First-principles data

ordered PbSe1.5S0.5 [#6] by PET-OMat-S (machine-learned potential) → GH 7.67 GPa, Young's modulus E in the Hill approximation 21.33 GPa, ω_max(Γ) of the simulation cell 352.5 1/cm, Poisson's ratio νH in the Hill approximation 0.391, longitudinal wave velocity of the polycrystalline aggregate 2.679 km s⁻¹, S-wave velocity of the polycrystalline material 1.134 km s⁻¹
CuInSiO4 [Imma] by MACE-MPA-0 (machine-learned potential) → GH 49.23 GPa, Young's modulus E in the Hill approximation 130.6 GPa, Poisson's ratio νH in the Hill approximation 0.327, longitudinal wave velocity of the polycrystalline aggregate 5.893 km s⁻¹, S-wave velocity of the polycrystalline material 2.989 km s⁻¹, elastic Debye temperature θD 440.1 K
Co4NiAu [#123] by MACE-MPA-0 (machine-learned potential) → GH 78.94 GPa, Young's modulus E in the Hill approximation 206.9 GPa, elastic tensor component C11 317.5 GPa, elastic tensor component C12 88.92 GPa, elastic tensor component C13 152.7 GPa, elastic tensor component C33 221.9 GPa
Zr2TiCo6Sn3 [#71] by PET-OMat-S (machine-learned potential) → GH 83.25 GPa, Young's modulus E in the Hill approximation 209.4 GPa, ω_max(Γ) of the simulation cell 228.1 1/cm, mixing enthalpy with respect to Fm-3m ZrCo2Sn and Fm-3m TiCo2Sn 8.374 meV atom⁻¹, Poisson's ratio νH in the Hill approximation 0.258, longitudinal wave velocity of the polycrystalline aggregate 5.440 km s⁻¹
VNb2 [Cmmm] by PET-MAD-S 1.6 (machine-learned potential) → GH 23.71 GPa, Young's modulus E in the Hill approximation 67.22 GPa, Poisson's ratio νH in the Hill approximation 0.417, longitudinal wave velocity of the polycrystalline aggregate 4.619 km s⁻¹, S-wave velocity of the polycrystalline material 1.739 km s⁻¹, elastic Debye temperature θD 229.8 K
LuSbBr6 [#5] by MACE-MPA-0+D3(BJ) (machine-learned potential) → GH 5.79 GPa, Young's modulus E in the Hill approximation 14.43 GPa, Poisson's ratio νH in the Hill approximation 0.247
RhNiCd2 [#123] by MACE-MPA-0 (machine-learned potential) (remark: doubtful: it relaxed to a cell whose proportions differ from the given one's by over 8%) → GH 33.86 GPa, Young's modulus E in the Hill approximation 92.41 GPa, elastic tensor component C11 169.1 GPa, elastic tensor component C12 58.75 GPa, elastic tensor component C13 112.1 GPa, elastic tensor component C33 121.5 GPa
ordered Hf1.5Ti0.5CN [#187] by SevenNet-l3i5 (machine-learned potential) → GH 114.2 GPa, Young's modulus E in the Hill approximation 293.0 GPa, elastic tensor component C11 386.2 GPa, elastic tensor component C12 143.2 GPa, elastic tensor component C13 122.8 GPa, elastic tensor component C33 473.4 GPa